{"compound": "tBuCOOH adsorbed on amorphous Si2N2O with 1.7 NH2, 3.4 OH and 3.4 NH per nm²", "system": "coverage 0.85 per nm², intact", "method": "RPBE-D3//r²SCAN+rVV10", "remark": "not checked against measurements; one small patch, and a learned potential made the glass; the surface is metastable, as it has a lower form", "E_ads (negative for stable adsorption) [eV]": -1.02}
{"compound": "AlH2(N(CH3)2) adsorbate on the Al/Co-terminated (110) surface of CoAl", "method": "rev-vdW-DF2", "remark": "this method missed its lab check", "adsorption energy (negative values indicate binding) [eV]": -3.55, "ΔE_form (ref. Al(s), CH4(g), NH3(g), H2(g)) [eV]": -1.18}
{"compound": "Si2Cl6 on Si-terminated NbSi2(10-12)", "method": "RPBE//rev-vdW-DF2", "remark": "the same calculation in rev-vdW-DF2 missed its lab check", "adsorption energy (negative values indicate binding) [eV]": 0.43, "formation energy taking HCl(g), SiH4(g) and H2(g) as reference states [eV]": -3.58}
{"compound": "Mo(321) with adsorbed CO", "method": "optB88-vdW//rev-vdW-DF2", "remark": "the same calculation in rev-vdW-DF2 missed its lab check", "adsorption energy (negative values indicate binding) [eV]": -2.12, "formation energy taking CH4(g), H2O(g) and H2(g) as reference states [eV]": 0.51}
{"compound": "hexafluorobutadiene adsorbed on hydroxylated monoclinic HfO2(-111), with 2.3 terminal OH, 2.3 bridging OH and 2.3 H2O per nm²", "system": "coverage 0.76 per nm², intact", "method": "HSE06-D3//r²SCAN+rVV10", "remark": "not checked against measurements; at best metastable, as a reacted form is lower in r2SCAN+rVV10", "E_ads (negative for stable adsorption) [eV]": -0.60}
{"compound": "CF2 adsorption on GaN(0001) covered by OH on 0.75 and H2O on 0.25 of the top Ga atoms", "system": "coverage 0.95 per nm², intact", "method": "r²SCAN+rVV10", "remark": "not checked against measurements; the slab has an unscreened polarization field; the surface is metastable, as it has a lower form; at best metastable, as a reacted form is lower in r2SCAN+rVV10", "E_ads (negative for stable adsorption) [eV]": -0.72}
{"compound": "ZrCp(NMe2)3 adsorbed on amorphous InGaZnO4 with 6.9 OH per nm²", "system": "coverage 0.86 per nm², intact", "method": "RPBE-D3//r²SCAN+rVV10", "remark": "not checked against measurements; one small patch, and a learned potential made the glass; the surface is metastable, as it has a lower form; at best metastable, as a reacted form is lower in r2SCAN+rVV10", "E_ads (negative for stable adsorption) [eV]": -1.16}
{"compound": "AlH3(NEtMe2) adsorbed on hydroxylated α-Al2O3(0001), with 15.3 bridging OH per nm²", "system": "coverage 0.73 per nm², intact", "method": "RPBE-D3//r²SCAN+rVV10", "remark": "not checked against measurements", "E_ads (negative for stable adsorption) [eV]": -1.03}
{"compound": "hexafluoroacetylacetone (enol) adsorbed on bare bixbyite Y2O3(111)", "system": "coverage 0.52 per nm², intact", "method": "ωB97M-V//r²SCAN+rVV10", "remark": "not checked against measurements; at best metastable, as a reacted form is lower in r2SCAN+rVV10", "E_ads (negative for stable adsorption) [eV]": -3.51}
{"compound": "CF3COOH on the bare RuO2(110) surface", "system": "coverage 0.85 per nm², intact", "method": "r²SCAN+rVV10", "remark": "this method missed its lab check; the slab's magnetism is unchecked; the slab's magnetism is probably much exaggerated; at best metastable, as a reacted form is lower in r2SCAN+rVV10", "E_ads (negative for stable adsorption) [eV]": -1.44}
{"compound": "adsorbed Si3H8 on the Si termination of C49-TiSi2(021) (indexed with a < c < b)", "method": "RPBE//rev-vdW-DF2", "remark": "the same calculation in rev-vdW-DF2 missed its lab check; an adsorbate has partly split", "adsorption energy (negative values indicate binding) [eV]": 0.27, "formation energy relative to SiH4(g) and H2(g) [eV]": 0.47}
{"compound": "ethanethiol adsorbed on clean RuAl(110)", "system": "coverage 1.00 per nm², intact", "method": "vdW-DF2", "remark": "the same calculation in r2SCAN+rVV10 missed its lab check; at best metastable, as a reacted form is lower in r2SCAN+rVV10", "E_ads (negative for stable adsorption) [eV]": -0.80}
{"compound": "CH3CCH adsorbed on Sc/Si-terminated ScSi(010) (axes c < a < b)", "method": "RPBE//rev-vdW-DF2", "remark": "the same calculation in rev-vdW-DF2 missed its lab check", "adsorption energy (negative values indicate binding) [eV]": -0.95, "formation energy relative to CH4(g) and H2(g) [eV]": 4.02}
{"compound": "SiH4/β-Si3N4(0001) (clean surface)", "system": "coverage 0.67 per nm², intact", "method": "r²SCAN+rVV10", "remark": "not checked against measurements; the surface is metastable, as it has a lower form; at best metastable, as a reacted form is lower in r2SCAN+rVV10", "E_ads (negative for stable adsorption) [eV]": -0.98}
{"compound": "H2 adsorbed on Al/Ni-terminated NiAl(110) precovered with 8.5 O per nm²", "system": "0.94 nm² cell", "method": "r²SCAN+rVV10//rev-vdW-DF2", "remark": "the same calculation in rev-vdW-DF2 missed its lab check on clean surfaces", "adsorption energy (negative values indicate binding) [eV]": -0.09, "change in adsorption energy relative to the clean surface (positive = weaker binding) [eV]": -0.05}
{"compound": "SiBr2I2 adsorbed on Si-terminated Mo3Si(110)", "method": "RPBE//rev-vdW-DF2", "remark": "the same calculation in rev-vdW-DF2 missed its lab check", "adsorption energy (negative values indicate binding) [eV]": -0.76, "formation energy relative to HBr(g), SiH4(g), HI(g) and H2(g) [eV]": -3.23}
{"compound": "Ru(EtCp)2 adsorbed on Ru(0001) precovered with 10.1 H per nm²", "system": "1.59 nm² cell", "method": "optB88-vdW//rev-vdW-DF2", "remark": "the same calculation in rev-vdW-DF2 missed its lab check on clean surfaces; the search may have missed a lower arrangement of the layer", "adsorption energy (negative values indicate binding) [eV]": -1.28, "change in adsorption energy relative to the clean surface (positive = weaker binding) [eV]": 0.17}
{"compound": "CH3CH2CH2N(CH3)CH3/NiSi(111) with mixed Ni/Si termination", "method": "optB88-vdW//rev-vdW-DF2", "remark": "the same calculation in rev-vdW-DF2 missed its lab check", "adsorption energy (negative values indicate binding) [eV]": -1.52, "formation energy taking CH4(g), NH3(g) and H2(g) as reference states [eV]": 2.31}
{"compound": "benzaldehyde adsorbed on amorphous SiO2 with 4.1 OH per nm²", "system": "coverage 0.69 per nm², intact", "method": "ωB97M-V//r²SCAN+rVV10", "remark": "the same calculation in r2SCAN+rVV10 missed its lab check; one small patch, and a learned potential made the glass; the surface is metastable, as it has a lower form; at best metastable, as a reacted form is lower in r2SCAN+rVV10", "E_ads (negative for stable adsorption) [eV]": -1.32}
{"compound": "HNMe2 adsorbed on hydroxylated rutile SnO2(110), with 4.7 terminal OH and 4.7 bridging OH per nm²", "system": "coverage 0.78 per nm², intact", "method": "r²SCAN+rVV10", "remark": "not checked against measurements; depends on the slab's thickness", "E_ads (negative for stable adsorption) [eV]": -0.71}
{"compound": "SiH3(NiPr2) on fluorinated wurtzite ZnO(10-10) with 11.9 F/nm²", "system": "coverage 0.75 per nm², intact", "method": "ωB97M-V//r²SCAN+rVV10", "remark": "not checked against measurements; the surface is metastable, as it has a lower form; a bond of the surface opens", "E_ads (negative for stable adsorption) [eV]": -1.36}
{"compound": "TiCl3 adsorbate on the Si termination of TiSi(210) (axis convention b < c < a)", "method": "RPBE//rev-vdW-DF2", "remark": "the same calculation in rev-vdW-DF2 missed its lab check", "adsorption energy (negative values indicate binding) [eV]": -1.78, "formation energy with Ti(s), HCl(g) and H2(g) as reference states [eV]": -4.61}
{"compound": "Sn(NMe2)4 adsorbed on bare Cu(111)", "system": "coverage 0.67 per nm², intact", "method": "vdW-DF2", "remark": "the same calculation in r2SCAN+rVV10 missed its lab check; partly dissociated, with a bond stretched by over 18%; at best metastable, as a reacted form is lower in r2SCAN+rVV10", "E_ads (negative for stable adsorption) [eV]": -1.33}
{"compound": "Ru(acac)3 adsorbed on hydroxylated monoclinic ZrO2(-111), with 4.5 bridging OH per nm²", "system": "coverage 0.56 per nm², intact", "method": "HSE06-D3//r²SCAN+rVV10", "remark": "not checked against measurements; partly dissociated, with a bond stretched by over 18%; a bond of the surface opens", "E_ads (negative for stable adsorption) [eV]": -2.27}